Simulation summary

Q: What does r2SCAN+rVV10 give for hexagonal ReNaN2 in P63/mmc?
A: The mass density is 9.53 g/cm³, the signed distance to the hull of all other phases (positive above) is -214 meV per atom and the energy of cohesion is 5.18 eV per atom.

Task: estimate the DFT-r2SCAN result for trigonal Nd28C2O41 in P-3 (remark: 4f moments left out).
Answer: net spin moment 0.00 μB per atom